Relaxed structures from a DFT study of an O vacancy near the interface of amorphous Al2O3 on monolayer MoS2

They can include metastable forms and reference structures, such as a clean host or a free molecule. Learned potentials proposed many of the starting structures, and made any amorphous part.

A periodic cell (Al60H8Mo16O93S32), relaxed in HSE06+D3(BJ):
209
Lattice="12.6898 0 0 0 10.9897 0 0 0 19.6064" pbc="T T T"
S 3.62 1.739 1.572
S 6.784 1.736 1.568
S 9.958 1.734 1.572
S 0.423 1.75 1.63
S 2.022 4.479 1.596
S 5.197 4.479 1.572
S 8.369 4.48 1.565
S 11.553 4.482 1.566
S 0.448 7.229 1.56
S 3.622 7.218 1.571
S 6.782 7.224 1.575
S 9.95 7.235 1.565
S 2.043 9.969 1.587
S 5.205 9.971 1.572
S 8.37 9.972 1.569
S 11.521 9.973 1.585
Mo 2.036 0.825 3.111
Mo 5.202 0.816 3.108
Mo 8.368 0.816 3.103
Mo 11.536 0.811 3.122
Mo 0.436 3.583 3.141
Mo 3.617 3.564 3.119
Mo 6.787 3.565 3.11
Mo 9.961 3.576 3.104
Mo 2.032 6.317 3.111
Mo 5.2 6.304 3.116
Mo 8.372 6.308 3.104
Mo 11.546 6.318 3.092
Mo 3.63 9.045 3.111
Mo 0.429 9.055 3.103
Mo 6.79 9.059 3.112
Mo 9.951 9.061 3.118
S 3.622 1.726 4.644
S 6.786 1.733 4.648
S 9.952 1.744 4.633
S 8.375 4.48 4.648
S 11.532 4.514 4.638
S 0.436 7.227 4.64
S 6.79 7.225 4.648
S 9.962 7.224 4.638
S 2.025 9.963 4.612
S 5.205 9.975 4.65
S 0.441 1.734 4.659
S 2.034 4.495 4.662
S 5.204 4.473 4.655
S 3.617 7.221 4.656
S 8.369 9.979 4.654
S 11.542 9.969 4.653
H 2.097 10.598 6.657
H 8.301 7.034 6.789
H 8.904 1.561 6.959
O 11.414 3.365 7.258
H 3.261 2.307 7.392
O 2.283 2.609 7.412
O 2.258 10.8 7.586
O 11.543 6.358 7.734
O 8.507 6.919 7.723
O 10.704 8.998 7.691
O 12.361 0.559 7.817
O 9.393 1.451 7.772
O 4.754 2.118 7.801
O 0.843 8.68 7.901
Al 11.151 1.881 8.044
O 6.693 4.6 7.968
O 3.902 4.933 8.051
O 1.055 5.306 8.052
Al 12.017 4.651 8.196
Al 10.207 7.452 8.221
Al 1.323 1.294 8.274
Al 0.462 6.995 8.302
Al 12.109 9.791 8.251
Al 5.287 3.702 8.388
Al 2.322 4.133 8.384
O 4.763 9.985 8.364
Al 2.588 9.198 8.502
Al 7.127 6.098 8.63
O 5.68 7.182 8.587
Al 5.261 0.678 8.681
Al 3.926 6.631 8.703
O 6.899 1.157 9.151
O 0.475 2.721 9.235
Al 8.652 1.422 9.438
Al 5.58 8.78 9.351
O 2.286 1.095 9.736
O 10.692 1.883 9.777
O 11.562 4.652 9.905
O 10.1 7.131 9.918
O 0.151 7.233 10.019
O 12.097 9.914 10.035
O 2.715 3.823 10.069
O 5.319 3.499 10.183
O 2.187 9.597 10.242
O 9.349 10.947 10.176
O 7.604 6.187 10.332
O 6.919 9.346 10.297
O 4.877 0.627 10.475
O 3.703 6.233 10.479
Al 1.717 2.516 10.619
O 8.073 2.584 10.668
Al 11.818 2.997 10.7
Al 11.095 0.217 10.791
Al 6.245 1.998 10.825
Al 11.488 6.237 10.759
Al 3.175 0.147 10.92
O 4.67 8.627 10.87
Al 0.573 8.769 10.918
Al 4.035 4.54 11.078
Al 8.251 10.061 11.163
Al 8.949 7.106 11.345
O 12.477 1.192 11.393
Al 3.424 7.617 11.593
Al 5.669 9.958 11.744
O 0.589 3.302 11.81
Al 6.846 5.619 11.798
O 9.213 8.783 11.872
O 7.087 0.16 12.035
O 2.587 1.687 12.117
Al 8.861 3.124 12.107
O 10.605 3.4 12.073
O 10.206 6.101 12.089
O 1.747 7.893 12.106
O 5.316 5.016 12.303
O 12.547 5.684 12.261
O 12.067 8.424 12.341
O 3.936 10.386 12.399
O 10.577 10.805 12.51
O 5.895 2.3 12.591
O 2.892 4.403 12.599
O 7.705 4.315 12.686
O 7.756 6.786 12.76
Al 0.712 1.615 12.86
Al 1.022 4.456 13.093
Al 10.958 4.854 13.089
Al 0.448 7.15 13.125
Al 10.583 9.112 13.085
O 8.809 1.807 13.239
O 6.224 9.02 13.181
O 4.001 7.173 13.281
Al 7.078 1.248 13.607
Al 3.194 2.725 13.589
O 1.372 0.057 13.68
Al 10.319 1.062 13.696
Al 6.084 3.815 13.676
Al 3.117 10.854 13.822
Al 3.408 5.618 13.964
O 12.001 1.552 14.088
O 1.476 2.878 14.12
Al 8.126 5.692 14.099
O 1.57 5.896 14.114
Al 4.905 8.422 14.14
O 12.196 4.343 14.315
O 9.642 4.736 14.301
O 4.335 3.886 14.449
O 9.461 8.633 14.487
O 3.716 1.306 14.627
O 12.081 7.14 14.655
Al 7.476 9.149 14.743
O 6.844 2.609 14.812
O 6.563 5.241 14.8
O 11.705 9.745 14.85
O 6.94 10.908 14.796
O 3.645 9.524 14.879
Al 0.245 10.967 15.027
O 9.794 0.429 15.207
Al 12.594 2.833 15.384
O 6.014 8.253 15.477
Al 0.044 5.643 15.663
O 8.492 6.529 15.705
Al 10.137 7.133 15.744
O 3.655 5.874 15.767
Al 9.907 4.343 16.035
Al 12.542 8.385 15.951
Al 10.02 9.797 16.014
O 1.149 9.636 16.111
O 0.516 1.285 16.223
O 10.806 2.817 16.238
Al 4.434 4.34 16.207
Al 4.084 1.442 16.371
O 11.006 5.671 16.392
O 8.238 9.625 16.415
O 0.678 4.118 16.474
Al 2.873 9.535 16.455
Al 7.064 0.023 16.627
Al 7.018 2.75 16.571
Al 7.1 5.501 16.578
O 0.969 7.01 16.587
Al 9.851 1.393 16.67
O 10.911 8.36 16.746
O 3.367 3.02 16.78
O 8.335 4.118 16.778
O 5.73 1.312 16.869
O 5.906 4.088 17.035
O 8.158 1.437 17.122
Al 2.644 6.62 17.06
O 3.013 0.2 17.165
Al 5.572 8.079 17.162
O 3.634 8.151 17.269
O 10.563 10.982 17.475
Al 1.372 0.792 17.647
Al 1.991 3.828 17.587
O 6.33 6.656 17.644
O 5.953 9.78 17.682
H 11.339 10.842 18.042
O 2.639 5.3 18.16
H 5.431 10.22 18.355
O 1.556 2.364 18.533
O 0.36 10.822 18.646
H 0.649 10.096 19.192
H 1.04 2.367 19.355

A periodic cell (Al60H8Mo16O94S32), relaxed in r2SCAN+rVV10:
210
Lattice="12.6898 0 0 0 10.9897 0 0 0 19.6064" pbc="T T T"
S 3.643 1.723 1.514
S 6.809 1.724 1.512
S 9.98 1.721 1.516
S 2.045 4.469 1.524
S 5.225 4.468 1.509
S 8.392 4.472 1.504
S 11.575 4.471 1.501
S 0.47 7.222 1.491
S 3.65 7.212 1.506
S 6.808 7.217 1.515
S 9.972 7.228 1.504
S 2.071 9.96 1.525
S 5.229 9.963 1.518
S 8.393 9.964 1.513
S 11.539 9.963 1.528
S 0.438 1.729 1.592
Mo 11.57 6.309 3.047
Mo 2.06 0.81 3.077
Mo 5.226 0.807 3.073
Mo 8.391 0.805 3.07
Mo 11.554 0.796 3.091
Mo 0.458 3.575 3.099
Mo 3.641 3.554 3.073
Mo 6.811 3.557 3.072
Mo 9.985 3.568 3.063
Mo 2.056 6.308 3.061
Mo 5.226 6.293 3.073
Mo 8.396 6.298 3.065
Mo 0.453 9.046 3.057
Mo 3.653 9.036 3.073
Mo 6.814 9.049 3.075
Mo 9.974 9.05 3.082
S 0.463 1.726 4.646
S 3.646 1.721 4.628
S 6.81 1.727 4.634
S 9.976 1.738 4.618
S 2.059 4.489 4.635
S 5.225 4.464 4.634
S 8.399 4.471 4.63
S 11.557 4.508 4.615
S 0.464 7.218 4.615
S 3.64 7.208 4.631
S 6.812 7.213 4.629
S 9.989 7.213 4.619
S 2.046 9.943 4.593
S 5.228 9.964 4.634
S 8.392 9.968 4.641
S 11.568 9.953 4.64
H 1.946 10.717 6.6
H 8.377 7.194 6.723
H 8.865 1.623 6.918
H 3.229 2.377 7.341
O 11.444 3.522 7.283
O 2.271 2.681 7.381
O 2.248 10.975 7.484
O 9.37 1.575 7.733
O 6.718 4.699 7.737
O 11.69 6.556 7.714
O 8.551 7.021 7.659
O 10.575 9.156 7.686
O 12.317 0.682 7.806
O 4.821 2.253 7.939
O 0.741 8.933 7.881
Al 11.126 2.019 8.013
O 3.914 4.947 8.024
O 1.122 5.366 8.096
Al 12.059 4.851 8.182
Al 10.272 7.547 8.195
Al 12.002 9.918 8.24
Al 1.29 1.389 8.265
Al 0.765 7.166 8.306
O 2.742 7.662 8.291
Al 5.37 3.862 8.417
Al 2.342 4.155 8.409
O 4.592 10.037 8.435
Al 7.157 6.161 8.491
Al 2.476 9.441 8.481
O 5.631 7.225 8.554
Al 5.227 0.745 8.713
Al 3.974 6.53 8.777
O 6.928 1.012 9.184
O 0.515 2.79 9.265
Al 5.528 8.818 9.327
Al 8.68 1.428 9.401
O 2.279 1.119 9.712
O 10.677 1.949 9.754
O 11.593 4.75 9.897
O 10.12 7.178 9.888
O 0.234 7.316 10.014
O 12.054 9.97 10.038
O 2.854 3.765 10.067
O 5.557 4.185 10.215
O 7.64 6.107 10.176
O 9.363 10.955 10.153
O 6.883 9.325 10.27
O 2.177 9.669 10.265
O 4.837 0.776 10.477
O 3.604 6.282 10.527
Al 1.746 2.545 10.637
O 8.063 2.488 10.7
Al 11.823 3.079 10.671
Al 11.077 0.26 10.807
Al 11.527 6.344 10.755
O 4.644 8.62 10.845
Al 3.17 0.205 10.943
Al 0.548 8.847 10.927
Al 6.408 1.626 10.992
Al 4.016 4.626 11.142
Al 8.244 10.033 11.08
Al 8.863 7.022 11.258
O 12.444 1.214 11.418
Al 6.699 5.335 11.508
Al 3.362 7.693 11.62
O 0.593 3.333 11.807
O 9.113 8.726 11.816
Al 5.675 9.805 11.813
O 7.049 0.129 11.995
O 10.589 3.44 12.037
O 2.562 1.67 12.13
Al 8.857 3.102 12.128
O 10.201 6.166 12.087
O 1.716 8.026 12.171
O 12.559 5.732 12.271
O 12.007 8.415 12.32
O 3.976 10.386 12.394
O 5.207 5.046 12.493
O 7.61 6.648 12.545
O 10.532 10.763 12.518
O 5.884 2.252 12.626
O 7.615 4.227 12.626
O 2.865 4.373 12.608
Al 0.694 1.614 12.874
Al 10.467 9.033 12.968
Al 1.025 4.485 13.108
Al 10.937 4.889 13.068
Al 0.461 7.19 13.155
O 6.257 8.963 13.249
O 8.802 1.769 13.251
O 3.981 7.232 13.252
Al 3.175 2.716 13.648
O 1.375 0.036 13.707
Al 10.309 1.007 13.734
Al 7.078 1.258 13.703
Al 6.032 3.815 13.742
Al 3.128 10.803 13.831
Al 3.557 5.591 13.901
Al 8.045 5.7 13.968
O 11.984 1.54 14.11
O 1.446 2.868 14.142
O 1.607 5.899 14.134
O 9.57 4.714 14.235
Al 4.928 8.351 14.218
O 12.174 4.366 14.309
O 9.473 8.649 14.472
O 3.722 1.263 14.629
O 4.279 3.863 14.554
O 12.135 7.197 14.686
O 6.554 5.239 14.794
Al 7.517 9.12 14.818
O 6.961 10.885 14.838
O 6.837 2.612 14.861
O 3.667 9.496 14.912
O 11.716 9.801 15.023
Al 0.277 10.984 15.084
O 9.765 0.447 15.264
Al 12.566 2.846 15.392
O 8.444 6.573 15.61
O 6.042 8.258 15.555
Al 0.041 5.666 15.657
O 3.805 6.026 15.664
Al 10.089 7.166 15.747
Al 9.86 4.357 15.979
Al 12.548 8.405 16.016
Al 10.076 9.831 16.075
O 10.789 2.846 16.232
O 1.188 9.639 16.204
O 0.541 1.316 16.257
O 10.965 5.689 16.331
Al 4.108 1.418 16.369
Al 4.284 4.422 16.399
O 0.64 4.139 16.502
Al 7.071 5.514 16.544
Al 2.92 9.541 16.506
O 8.282 9.621 16.47
Al 6.984 2.772 16.626
O 0.992 6.994 16.649
Al 7.093 0.022 16.687
Al 9.844 1.429 16.715
O 3.313 2.925 16.777
O 8.309 4.146 16.776
O 10.893 8.34 16.798
O 5.743 1.3 16.904
Al 2.716 6.653 16.939
O 5.853 4.108 17.043
O 3.054 0.191 17.212
O 8.154 1.464 17.18
Al 5.606 8.082 17.241
O 3.672 8.16 17.329
O 10.576 0.042 17.54
Al 1.968 3.76 17.554
Al 1.405 0.78 17.671
O 6.373 6.65 17.692
O 2.943 5.17 17.845
O 5.993 9.79 17.751
H 11.369 10.924 18.096
H 5.439 10.251 18.391
O 1.531 2.361 18.567
O 0.394 10.843 18.72
H 0.544 9.921 18.928
H 0.98 2.361 19.374

A periodic cell (Al120H16Mo32O187S64, charge +2), relaxed in HSE06+D3(BJ):
419
Lattice="12.6898 10.9897 0 -12.6898 10.9897 0 0 0 19.6064" pbc="T T T"
S -4.297 4.528 1.538
S -1.109 4.532 1.54
S 6.808 12.767 1.543
S 9.983 12.766 1.544
S 0.449 1.791 1.612
S 2.051 4.526 1.577
S 5.227 4.525 1.567
S -5.883 7.273 1.56
S -2.714 7.29 1.554
S 0.478 7.288 1.556
S 3.65 7.269 1.569
S 6.808 7.265 1.572
S -10.627 10.014 1.567
S -7.458 10.018 1.562
S -4.289 10.022 1.575
S -1.142 10.024 1.614
S 2.064 10.017 1.597
S 5.224 10.009 1.572
S 8.391 10.011 1.554
S 11.542 10.012 1.567
S -9.042 12.772 1.559
S -5.872 12.768 1.571
S -2.7 12.76 1.598
S 3.633 12.76 1.571
S -4.291 15.509 1.571
S -1.112 15.504 1.58
S 2.035 15.504 1.588
S 5.216 15.509 1.553
S 3.643 18.249 1.555
S -2.715 18.26 1.562
S 0.466 18.256 1.551
S 0.439 12.767 1.674
Mo -2.705 3.621 3.074
Mo 0.461 3.629 3.116
Mo 3.638 3.608 3.105
Mo -4.293 6.349 3.084
Mo 5.225 6.349 3.115
Mo -1.12 6.363 3.074
Mo 2.057 6.358 3.098
Mo -9.041 9.089 3.093
Mo -5.877 9.103 3.104
Mo -2.717 9.1 3.126
Mo 0.464 9.102 3.121
Mo 3.646 9.093 3.117
Mo 6.816 9.101 3.106
Mo 9.975 9.106 3.102
Mo -4.3 11.847 3.119
Mo 2.066 11.845 3.135
Mo 11.558 11.844 3.097
Mo -10.631 11.856 3.095
Mo -7.464 11.85 3.1
Mo 5.234 11.851 3.093
Mo 8.392 11.851 3.08
Mo -5.88 14.598 3.111
Mo -2.706 14.606 3.12
Mo 3.64 14.595 3.105
Mo 6.812 14.597 3.085
Mo -4.294 17.341 3.104
Mo 2.054 17.349 3.099
Mo 5.222 17.335 3.097
Mo -1.118 17.35 3.094
Mo 0.451 20.088 3.087
Mo -1.136 11.839 3.163
Mo 0.462 14.615 3.158
S 0.461 1.78 4.635
S -4.288 4.518 4.622
S 2.053 4.536 4.644
S -1.135 4.555 4.611
S -5.877 7.262 4.628
S -2.705 7.253 4.627
S 0.462 7.254 4.629
S 6.814 7.273 4.647
S -10.645 10.005 4.597
S -7.468 10.015 4.637
S 5.235 10.024 4.644
S 8.398 10.03 4.639
S 11.566 10.018 4.635
S -9.048 12.761 4.629
S -5.889 12.766 4.65
S 3.671 12.761 4.633
S 6.818 12.771 4.627
S 9.979 12.782 4.601
S -7.47 15.505 4.646
S 5.231 15.504 4.633
S -2.701 18.267 4.629
S 0.467 18.268 4.632
S 3.642 18.255 4.638
S 3.637 7.263 4.653
S -4.305 10.013 4.66
S -1.125 9.994 4.673
S 2.061 10.003 4.656
S -2.729 12.779 4.663
S 0.477 12.763 4.686
S -4.296 15.517 4.652
S 2.071 15.534 4.66
S -1.132 15.552 4.65
H -10.585 10.744 6.622
H -4.504 7.182 6.678
H -4.122 18.178 6.71
H 9.135 12.006 6.857
H -3.65 12.956 7.037
O -1.182 3.366 7.208
H 3.372 13.241 7.245
H -9.4 13.46 7.262
O 2.412 13.503 7.284
O 2.356 2.751 7.385
O -1.103 14.477 7.394
O -10.312 10.992 7.515
O -1.234 6.366 7.642
O -4.301 7.02 7.607
O 0.548 8.687 7.574
H 1.332 9.327 7.57
O -0.496 11.603 7.649
O -5.94 15.84 7.65
O -3.972 18.023 7.65
O -2.19 9.039 7.676
O 9.567 12.302 7.657
O 6.656 15.683 7.698
O -0.862 17.57 7.722
O -1.964 20.173 7.681
O -0.191 0.653 7.806
Al 1.229 12.242 7.84
O 3.891 5.044 7.917
O 2.007 10.703 7.867
O -3.247 12.729 7.878
O 4.949 13.164 7.867
O -7.722 13.273 7.93
O 0.872 19.899 7.903
Al -1.475 1.882 7.972
O 1.052 5.415 8.021
Al -0.668 4.685 8.13
Al -2.593 7.445 8.128
Al -0.779 9.862 8.133
Al -1.469 13.01 8.149
O 3.826 15.752 8.137
Al 0.329 7.038 8.205
Al -7.298 14.932 8.202
Al -0.551 15.887 8.171
O 1.204 16.234 8.249
Al -2.273 18.585 8.209
Al 1.412 1.421 8.252
Al 5.333 14.792 8.309
Al -0.531 20.899 8.251
Al 2.324 4.245 8.413
O 7.209 11.405 8.352
Al 0.897 18.121 8.364
O 2.772 18.592 8.389
Al -5.638 6.139 8.471
Al -10.128 9.433 8.52
O -8.134 9.982 8.516
Al -5.356 17.211 8.492
O -7.166 7.134 8.573
Al 2.278 14.83 8.583
O 5.811 7.351 8.715
Al -7.478 11.711 8.694
Al 5.583 11.754 8.655
O 4.692 10.148 8.752
Al 3.899 17.354 8.83
Al 4.559 6.164 9.109
O -5.762 11.778 9.147
Al 8.583 12.035 9.146
O 0.847 13.453 9.128
O 0.668 2.896 9.213
Al 2.955 10.306 9.261
Al -7.227 8.712 9.364
Al -4.109 12.277 9.355
Al 5.668 8.909 9.585
O -1.822 1.851 9.709
O -10.334 12.173 9.728
O -1.123 4.661 9.833
O -2.673 7.08 9.816
O 5.431 4.781 9.916
O 0.06 7.228 9.924
O -0.551 9.906 9.905
O -1.657 12.886 9.936
O -1.03 15.772 9.884
O -2.458 18.215 9.895
O 0.317 18.304 10.043
O -0.532 20.947 10.044
O 2.911 3.904 10.094
O -3.242 10.948 10.105
O -5.148 6.122 10.158
O 2.227 8.986 10.158
O -5.82 9.195 10.249
O 9.43 10.901 10.192
O 2.917 11.776 10.181
O 2.874 14.415 10.241
O 5.589 15.038 10.156
O -4.874 17.097 10.169
O -10.458 9.72 10.295
O -7.85 11.855 10.432
O 5.533 12.196 10.397
O 8.07 13.29 10.364
O 3.529 6.465 10.497
Al 1.847 2.619 10.624
Al -0.786 3.017 10.618
O 7.006 9.408 10.562
O -4.664 13.405 10.611
O 3.59 17.088 10.569
Al -1.269 6.232 10.691
Al 1.68 13.042 10.687
Al -1.336 11.237 10.81
Al 11.167 11.248 10.758
Al -0.931 14.279 10.792
Al -1.084 17.387 10.781
O -8.034 8.483 10.927
Al 0.502 8.7 10.856
Al -4.42 9.975 10.941
Al -9.466 11.217 10.944
Al 0.641 19.838 10.947
Al -6.249 12.432 11.013
Al 6.36 13.636 10.997
O 4.73 8.74 11.083
Al 3.925 4.84 11.236
Al -3.851 6.971 11.204
Al 8.433 10.097 11.347
Al 3.976 15.43 11.257
Al -3.706 18.072 11.28
O -0.152 1.214 11.397
O 0.3 11.822 11.409
Al -5.998 5.365 11.515
Al 3.172 7.951 11.46
Al 4.114 12.192 11.468
Al -5.891 16.433 11.494
Al 3.405 18.489 11.67
O 0.641 3.35 11.765
O -3.617 8.679 11.762
Al -6.96 9.658 11.849
Al 8.902 13.888 11.83
O 0.529 14.168 11.806
O -2.103 3.375 11.919
O 9.283 8.712 11.943
O -5.607 10.982 11.94
O -2.557 6.051 11.986
Al 5.915 9.821 12.057
O -10.039 12.753 12.13
Al -3.881 14.04 12.056
O -2.172 14.486 12.055
O -2.407 17.174 12.078
O -0.227 5.693 12.232
O 1.553 7.979 12.239
O -0.83 8.353 12.225
O 7.35 14.757 12.175
O 1.783 18.937 12.173
O 5.305 4.963 12.338
O -0.084 16.672 12.26
O -0.585 19.403 12.331
O -8.608 10.43 12.377
O -2.045 10.778 12.443
O 7.283 11.06 12.384
O 2.606 12.722 12.38
O 4.962 13.617 12.371
O 5.235 16.097 12.438
O -5.007 6.448 12.546
O 7.673 6.678 12.522
O 4.417 10.787 12.537
O 10.578 10.779 12.481
O -6.673 13.18 12.58
O -5.028 15.234 12.56
O 2.787 4.635 12.672
O 2.802 15.442 12.693
Al 0.762 1.624 12.838
Al -2.293 9.057 12.915
Al -1.83 4.799 12.991
Al 0.799 12.515 12.981
Al 0.937 4.497 13.087
Al 0.234 7.186 13.136
Al 0.981 15.404 13.109
Al -1.796 15.917 13.116
Al -2.053 20.071 13.119
O -3.855 12.701 13.164
O 8.936 12.831 13.22
Al 0.488 18.146 13.153
O 3.855 7.325 13.282
O -6.405 8.839 13.287
O 3.963 18.161 13.345
O 6.343 8.815 13.419
O -11.25 11.036 13.63
Al -6.611 14.795 13.635
Al -2.345 11.967 13.699
Al 10.407 12.005 13.694
Al -5.553 12.251 13.718
Al -9.516 13.674 13.676
Al 3.203 13.803 13.732
Al 5.87 14.831 13.714
Al -9.501 10.782 13.811
Al 3.241 10.946 13.841
O 1.472 11.015 13.841
Al 7.459 11.998 13.909
Al 3.141 5.878 13.962
Al -4.674 16.753 13.982
O -0.64 1.521 14.067
O 1.454 2.91 14.102
Al -4.599 5.798 14.087
O -0.691 12.521 14.06
Al 3.366 16.626 14.054
O -3.206 4.681 14.152
O 1.342 5.966 14.18
O 1.421 13.893 14.202
O 1.519 16.86 14.22
O -0.599 4.304 14.251
Al -7.766 8.303 14.27
Al 4.894 8.354 14.271
O -0.571 15.345 14.313
O -3.154 15.816 14.272
O -3.293 8.714 14.412
O -8.3 14.713 14.417
O 9.499 8.648 14.548
O 6.71 13.463 14.633
O 4.224 14.995 14.638
O -0.797 7.179 14.676
O -9.009 12.231 14.66
O 3.727 12.367 14.742
O 6.618 16.146 14.727
O -0.566 18.181 14.658
Al -5.186 9.143 14.827
O -5.77 10.888 14.81
O -5.757 13.639 14.809
O -6.173 16.244 14.751
O -0.989 20.79 14.85
O -9.001 9.486 14.908
O 3.681 9.573 14.896
Al 7.494 8.951 14.991
O -0.985 9.792 15.007
O 6.939 10.749 15.007
Al -12.369 10.947 15.002
Al 0.315 10.921 15.142
O 9.665 11.407 15.15
O -2.942 11.434 15.211
Al -0.121 2.82 15.356
Al -0.137 13.825 15.388
Al -0.037 5.636 15.632
O -4.225 6.599 15.634
O -6.646 8.262 15.591
O -4.361 17.703 15.593
O 3.533 5.842 15.715
Al -2.54 7.126 15.72
O 5.917 8.214 15.674
Al 0.02 16.662 15.652
O 3.737 17.078 15.768
Al -2.65 18.184 15.763
Al -2.861 4.291 15.893
Al -0.202 8.399 16.023
Al -2.653 9.826 16.043
Al 10.037 9.811 16.041
Al -2.831 15.353 15.982
Al -0.146 19.38 15.978
O -1.936 2.789 16.13
Al 4.393 4.319 16.093
O 1.186 20.603 16.054
O 0.54 1.284 16.192
O 1.157 9.594 16.203
O -1.934 13.83 16.195
O -1.778 5.604 16.319
O 0.488 12.29 16.273
O -1.771 16.712 16.333
O 0.62 4.116 16.43
Al -8.626 12.443 16.392
Al -5.661 5.442 16.537
Al 2.888 9.549 16.477
Al -9.793 9.565 16.487
O -4.438 9.658 16.454
Al 4.067 12.426 16.467
Al 6.913 13.686 16.488
O 0.59 15.134 16.518
Al 4.211 15.465 16.505
Al -5.661 16.531 16.541
O -4.431 4.066 16.642
O 0.864 6.99 16.59
O 8.294 9.557 16.589
Al 9.805 12.387 16.627
Al -5.688 13.785 16.574
O 3.315 3.033 16.74
Al -5.636 11.032 16.669
Al -2.863 12.404 16.672
O 0.942 17.995 16.672
O -1.855 8.338 16.784
Al 7.051 10.927 16.799
O -4.393 15.197 16.754
O -1.769 19.363 16.759
O -6.968 12.323 16.851
O 5.724 12.275 16.927
O 3.286 13.947 16.871
O 5.828 15.05 16.954
O -6.842 15.099 16.967
Al 2.648 17.689 17.036
Al 2.548 6.617 17.067
O 8.121 12.425 17.083
O -4.551 12.471 17.133
O -9.688 11.209 17.196
O 2.99 11.179 17.234
Al 5.492 8.031 17.341
Al -7.114 8.073 17.261
O 3.571 8.119 17.298
O -9.063 8.204 17.363
O 10.594 11.03 17.404
O -2.146 11.019 17.49
Al 1.94 3.838 17.553
O -6.396 6.589 17.64
Al 1.899 14.765 17.598
O 6.302 6.607 17.73
Al -11.332 11.809 17.65
Al 1.348 11.784 17.704
O -6.716 9.785 17.756
O 5.934 9.732 17.855
O 2.878 16.178 17.9
H 11.37 10.893 17.98
H -1.369 10.893 18.062
O 2.55 5.307 18.158
O 1.514 2.389 18.517
H -7.172 10.194 18.496
H 5.535 10.126 18.637
O -12.37 10.794 18.557
O 1.457 13.364 18.596
O 0.305 10.832 18.675
H 0.571 10.081 19.201
H 0.572 21.208 19.275
H 1.024 2.402 19.356
H 0.926 13.35 19.411
